First-principles data

Compound; Symmetry; System; Functional; Result
tetragonal CrRuO4; I41md, #109; -; LAK; formation energy per atom -1.80 eV atom⁻¹
tetragonal LaYRhAl4Si2; I4mm, #107; -; r²SCAN; "mass per unit volume 4.66 g/cc; energy above the lowest-energy combination of other phases 30 meV/atom; atomization energy per atom 4.89 eV atom⁻¹; density of states at the Fermi energy 0.31 per eV per atom"
Ti6VMn6Fe2Ga2Si; C2/m; -; r²SCAN; "shear modulus 86 GPa; tensile modulus 203 GPa"
orthorhombic La2FeRh4B4; Fmmm, #69; -; PBEsol; formation energy per atom -0.64 eV atom⁻¹
(130)-oriented orthorhombic Sr3Co2Ni4P6 surface; Immm, #71; -; r²SCAN; γ_surf 0.80 J/m2
tetragonal KTa36W4Te10; I4/m, #87; no spin; r²SCAN; formation energy per atom -0.17 eV atom⁻¹
hexagonal LiFe3Pt2O9; P63/mcm, #193; -; r2SCAN+U; magnetic moment 0.33 Bohr magnetons per atom
hexagonal Ti2MnN; P63/mmc, #194; -; r²SCAN; cell volume per atom 13.1 A^3/atom